DFT results

Q: What does spin-polarised G₀W₀@r²SCAN give for jacobsite (manganese ferrite) (start: r²SCAN)?
A: The energy of the lowest unoccupied d state above the CBM (G0W0 from r2SCAN) is 0.00 eV.

Task: estimate the spin-polarised G₀W₀@r²SCAN result for CuSiO3 (Pnma) (start: r²SCAN).
Answer: energy of the lowest unoccupied d state above the CBM (G0W0 from r2SCAN) 0.00 eV

Q: What does spin-polarised G₀W₀@r²SCAN give for orthorhombic Ni₃O₄ (Cmmm, no. 65) (start: r²SCAN)?
A: The energy of the lowest unoccupied d state above the CBM (G0W0 from r2SCAN) is 0.00 eV.

Task: estimate the spin-polarised G₀W₀@r²SCAN result for Mn3Fe4F18 (I-43m) (start: r²SCAN).
Answer: energy of the lowest unoccupied d state above the CBM (G0W0 from r2SCAN) 0.00 eV

Task: estimate the spin-polarised G₀W₀@r²SCAN result for LaCuO3 (R-3c) (start: r²SCAN).
Answer: energy of the lowest unoccupied d state above the CBM (G0W0 from r2SCAN) 0.00 eV

Task: estimate the spin-polarised G₀W₀@r²SCAN result for CrRuP (Pnma) (start: r²SCAN).
Answer: energy of the lowest unoccupied d state above the CBM (G0W0 from r2SCAN) 0.00 eV